First-principles data

RPBE predicts that grain boundary diffusion of Sn along the Σ5 (310)[001] symmetric tilt grain boundary in fcc Rh (remark: the same calculation in r2SCAN missed its lab check; may depend on the cell's width) has a migration activation energy Em of interstitial(cy) Sn parallel to [1-30] of 0.89 eV.